Computed values

crystal & space group & case & functional & computed minimum direct band gap [eV] \\
\hline
(010)-oriented NaLiS$_{2}$ surface & C2/m, #12 & d$_{slab}$ = 9.2 Å & DFT (LDA) & 1.416 \\